Simulation summary

| compound | space group | system | functional | remark | result |
|---|---|---|---|---|---|
| Ta-doped 2H-WSe2 (P63/mmc, 12.5% of W sites substituted, 2.0×10²¹ cm⁻³) | - | bulk layered compound, periodic impurities in the neutral charge state, lattice vectors from r2SCAN+rVV10 before doping, SOC off | HSE06 on r2SCAN+rVV10 geometries | not checked against measurements; unreliable, as the coarse k-mesh may polarize the carriers falsely | exchange splitting of the valence band maximum (minority minus majority spin) 0.152 eV; conduction band edge spin splitting (minority minus majority) 0.018 eV |
| a-InGaZnO (In:Ga:Zn = 1:2:1) | - | In atom (bonded to 6 O; 2.21 Å from the defect) at an O vacancy (charge +2; the missing O was bonded to 1 In, 2 Ga and 1 Zn; nearest metals In at 2.2 Å, Ga at 2.3 Å, Ga at 2.3 Å, Zn at 2.4 Å and Ga at 3.2 Å) | HSE06 on r2SCAN geometries | such values missed their lab check, which had only other elements; a learned potential made the glass; includes a lasting rearrangement of the glass | ¹¹⁵In C_Q 172 MHz |
| freestanding graphene | - | recoil ejection of C from the surface, outermost carbon atom, bonded to 3 C neighbors in the surface, launched outward along the normal with 21.82 eV, 3.91 nm² surface cell at 0 K, one trajectory | r2SCAN molecular dynamics | - | potential energy change ΔV at 2.92 fs along the trajectory 2.13 eV; potential energy change ΔV at 6.14 fs along the trajectory 6.96 eV; potential energy change ΔV at 9.32 fs along the trajectory 10.55 eV; potential energy change ΔV at 14.07 fs along the trajectory 13.75 eV; potential energy change ΔV at 20.46 fs along the trajectory 15.90 eV; potential energy change ΔV at 27.24 fs along the trajectory 17.14 eV |
| bare β-Ga2O3(010) | - | reaction H2 → H* + H* (dissociative adsorption), 1.37 nm² cell | RPBE//r2SCAN+rVV10 | not checked against measurements; a product with both H on O may be much lower | energy of the product relative to the separated reactants -0.69 eV |
| BaTiO3 in the perovskite structure with 1 La and 1 Sc substituting for Ba and Ti, respectively, per 8 f.u. | - | 1 SQS cell, unstressed, sp. gr. R3m, apc ≤ bpc ≤ cpc, monodomain, 0 K, const. strain | DFT (PBEsol) | the same calculation in r2SCAN+rVV10 missed its lab check; the cell is polar, so this may be a frozen ferroelectric's response | relative permittivity εr in the c direction from the D–E chord between ±1 MV/cm 65.2; field-induced polarization at 1 MV/cm along c (stiffer field polarity) 4.56 μC cm⁻²; capacitive energy density on charging to 1 MV/cm along +c or −c, whichever is dielectrically stiffer 2.19 J/cm³; P_ind (1 MV/cm, c axis, softer polarity) 6.81 μC cm⁻²; Wst at 1 MV/cm (field along the softer of ±c) 3.80 J/cm³ |
| bare θ-TaN(0001), ending in Ta | - | Cl atom (bonded to 3 Ta of the surface; one of 2 alike) of reacted HfCl4 (split into Cl2Hf (on Ta) and 2 × Cl (on Ta)), at a coverage of 1.12/nm² | r2SCAN+rVV10 | the surface is metastable, as it has a lower form; other products may be lower | shortest Cl–Ta bond length to the surface 2.49 angstrom; d_max(Cl–Ta) to the surface 2.57 angstrom; vertical distance above the highest heavy atom of the adsorbate-free surface 1.8 angstrom |
| amorphous In-Ga oxide (In:Ga = 1:1) | - | H atom (neighbours Ga at 1.54 Å (which has 3 O); nearest O at 2.45 and 2.68 Å) at interstitial H (charge -1; as H on metal; nearest metals Ga at 1.5 Å, Ga at 2.6 Å, Ga at 2.9 Å, In at 2.9 Å and Ga at 3.0 Å) | LAK on r2SCAN geometries | such values missed their lab check, which had only other elements; a learned potential made the glass; usually not the lowest form at this charge; includes a lasting rearrangement of the glass | ²H QCC (C_Q) 0.084 MHz; electric field gradient asymmetry parameter 0.05 |
| N on Si's site near the interface of SiO2 on Si(001) (model 2) | - | distance from interface 1 into the Si: 3.1 Å | HSE06 hybrid DFT | one site in one model; this method missed its lab check | +1/0 CTL with respect to the VBM of Si 0.18 eV; 0/-1 CTL with respect to the VBM of Si 0.89 eV |
| (100)-oriented Ge slab with a 2×1 reconstruction and every dimer atom singly terminated by Cl | - | recoil ejection of GeCl from the surface, group recoil of GeCl at polar 25° from the outward normal, random open azimuth, Ge of the group 2.03 Å below the topmost atom with 3 bonds to surface Ge atoms, 1.28 nm² slab cell, 0 K | r2SCAN meta-GGA | Bader's method divides the host's own bonds unreliably | q(Ge) of the kicked atom (Bader partitioning, before recoil) 0.48 e; mean partial charge from Bader analysis on the germanium attached to it before momentum transfer 0.15 e |
| a-InGaZnO (In:Ga:Zn = 2:3:1) | - | In atom (with a share of the trapped electrons; neighbours O at 2.18, 2.18 and 2.45 Å; nearest metal Zn at 2.77 Å; 3.02 Å from the defect) at interstitial H (charge -1; as a hydroxyl; nearest metals Zn at 2.3 Å, Ga at 2.5 Å, In at 2.7 Å, In at 3.0 Å and Ga at 3.1 Å) | r2SCAN meta-GGA | not checked against measurements; a learned potential made the glass; it may ionize in a larger cell; metals trap two of the electrons, and in HSE06 such forms are almost never as stable as charge +1; includes a lasting rearrangement of the glass; without the cell's charged background, about 0.2 eV higher per unit of positive charge; with the core hole its sign may differ | initial-state ΔBE(In 1s) vs. the In mean in the defect-free film -0.12 eV; initial-state In 1s core-level shift (CLS) from the same atom's binding energy in the pristine structure -0.47 eV |
| reaction Cu(hfac)(cod)(g) + 3 [Al(CH3)2Cl]2(g) → CuAl2(s) + Al(hfac)(CH3)2(g) + 3 Al(CH3)Cl2(g) + cod(g) + 7/3 CH3CCH(g) + 35/6 H2(g) | - | cod: 1,5-cyclooctadiene, hfac: hexafluoroacetylacetonate | optB88-vdW//rev-vdW-DF2 | this method missed its lab check, putting depositions too far uphill | reaction energy from total electronic energies 8.93 eV; reaction free energy ΔG(T = 200 °C, pi = 1 bar for each gas) 1.94 eV; reaction free energy ΔG(T = 300 °C, pi = 1 bar for each gas) 0.74 eV; reaction free energy ΔG(T = 400 °C, pi = 1 bar for each gas) -0.46 eV |
| gaseous SbCl2(OiPr) | - | name: dichloro(isopropoxo)antimony | binary-encounter-Bethe (BEB) theory on G0W0 levels//ωB97X-D3(BJ) | this method missed its lab check | peak electron-impact total ionization cross section (TICS) 21.4 Å² |
| pristine (001) facet of monoclinic-phase HfO2 | - | ordered monolayer of the alcohol C10H5F17O (R-OH → RO* + H*, R = 1H,1H,2H,2H-perfluorodecyl, H* on a surface anion), 3.79 molecules/nm², 1 per cell | BEEF-vdW on rev-vdW-DF2 geometries | not checked against measurements; the surface may rebuild to a lower form | grafting energy per molecule from the vapour onto the ungrafted surface (favourable when negative) -2.32 eV |
| wurtzite GaN | P63mc | B on Ga's site next to In on Ga's site, charge +1, spin 1/2, about C1 symmetry, nucleus: Ga with 4 N at 1.91 to 1.93 Å, 1.93 Å from the atom with the most spin | r2SCAN on HSE06 geometries | - | ⁶⁹Ga quadrupolar coupling constant CQ 11.4 MHz; spin density integrated over the atom's Voronoi cell -0.006 electrons |
| O vacancy decorated with NH near the interface of amorphous HfO2 on amorphous Al2O3 | - | 0.1 Å into the a-Al2O3 from interface 1 | HSE06 hybrid DFT | one site in one model; shallow levels aren't counted; the passivant doesn't stay bonded at the defect; includes a wider rearrangement of the stack; a more oxidized form may be more stable | stable charge state at the VBM of amorphous HfO2 6 e; stable defect charge for the Fermi level at the bottom of the conduction band of amorphous HfO2 -2 e |
| a shorted capacitor of wurtzite Al0.67Sc0.33N (0001) between Ru(0001) electrodes | - | 8 cation planes thick, ordered alloy with zigzag chains of the rarer cation, hcp Ru strained to fit the film, abrupt single-domain model, with 1/3 N added for each outermost cation at its top interface, polarized toward the top interface | TASK on r2SCAN+rVV10 geometries | not checked against measurements | normal component of the electric field within the film (negative if directed against the polarisation) 2.9 MV/cm |
| first transition state in the aqueous cleavage of the Si-H bond of Si(OSiH3)2(SiH3)-H (a cluster model of silicon's native oxide) by HF with H3O⁺ | - | 3 further explicit waters, etchant at 1 mol/L, its parts already together, associative path; at this point: Si-F forms and 2 H transfers | B3LYP-D4/C-PCM | - | r(Si–H_leaving) 1.479 angstrom; absolute value of the imaginary frequency 153 cm⁻¹; interatomic distance r(Si-F) for the developing bond 2.098 angstrom; ∠(forming bond, bond to LG) 81 ° |
| a 2-atom Co cluster on α-cristobalite SiO2(101) with 4.9 Si-H per nm² | - | lowest flat-lying form | r2SCAN+rVV10 | the flat form may be barely stable, or a saddle | shortest intracluster Co–Co distance 2.19 angstrom; shortest distance to a surface H atom 1.58 angstrom; net atomic charge summed over the cluster, Bader method 0.09 e; Σm_Hirshfeld over the cluster atoms (spin only) 4.0 μB; metal–support adhesion energy of the whole cluster, with the free cluster held in its adsorbed shape (positive if bound) 1.18 eV |
| bare RuO2(110) | - | ordered monolayer of the sulfonic acid C8H18O3S (R-SO3H → RSO3* + H*, R = octyl, H* on a surface anion), 2.55 molecules per nm², 1 per cell | r2SCAN+rVV10 on rev-vdW-DF2 geometries | not checked against measurements; r2SCAN+rVV10's magnetism here may be an artefact; without spin, though the layer may be magnetic | grafting energy per molecule from the vapour onto the ungrafted surface (favourable when negative) -3.96 eV |
| amorphous indium-gallium oxide (1:5 In:Ga) | - | O atom (neighbours Ga at 1.84 Å (which has 4 O), Ga at 1.88 Å (4 O), In at 2.15 Å (4 O); 3.6 Å from the defect) at an O vacancy holding one H (charge -1; as H on metal; the missing O was bonded to 1 In and 2 Ga; nearest metals Ga at 1.4 Å, Ga at 1.6 Å, In at 2.4 Å, Ga at 2.8 Å and Ga at 3.4 Å) | r2SCAN meta-GGA | such values missed their lab check; a learned potential made the glass; metals trap two of the electrons, and in HSE06 such forms are almost never as stable as charge +1 | ¹⁷O quadrupole coupling C_Q (eQV_zz/h) 5.20 MHz; electric field gradient asymmetry parameter 0.87 |
| gas-phase dissociative electron attachment e⁻ + MnCp2 → MnCp + Cp⁻ | - | - | CCSD(T)//ωB97X-D3(BJ) | not checked against measurements; some of this molecule's thresholds have a large triples correction; a ground state's spin is unsure | thermochemical threshold at 0 K 1.22 eV |
| uncoated RuAl(110) substrate | - | ordered monolayer of the phosphonic acid C4H11O3P (R-PO(OH)2 → RPO3H* + ½ H2, R = butyl) | rev-vdW-DF2 | this kind of calculation missed its lab check; r2SCAN+rVV10's magnetism here may be an artefact | most favorable packing density by energy per molecule (3.19 or 3.99) 3.19 molecules/nm² |
| non-crystalline Al2O3 carrying 7.2 OH per nm² of surface | - | In atom (in C2H6In; bonded to 2 C, and to 2 O of the surface) of the adsorbed product of the step O-H* + InMe3 → O-InMe2* + CH4, at a coverage of 0.90/nm² | PBEsol ΔSCF on r2SCAN+rVV10 geometries | its lab check passed, but had no case like this; one small patch, and a learned potential made the glass; the surface is metastable, as it has a lower form; its calibration, in a metal, may not carry over; the product may have lower forms | EB(In 3d5/2) (adsorbate-free surface E_vac = 0, calibrated to one experimental line) 450.12 eV |
| ordered Hf0.5Zr0.5O2 | Pc | scandium dopant on a hafnium site adjacent to a titanium dopant on a hafnium site (Sc_Hf–Ti_Hf), polar orthorhombic phase, Hf and Zr in alternate (001) planes, charge 0, spin 1/2, about C1 symmetry, nucleus: Zr with 7 O at 2.02 to 2.29 Å, 2.28 Å from the atom with the most spin | HSE06 hybrid DFT | hardly checked against measurements for such a metal; a lower, rearranged state exists; the isotropic part is numerically unsure by about 3 MHz; the isotropic part lacks core polarization | ⁹¹Zr isotropic hyperfine coupling constant 7.49 MHz |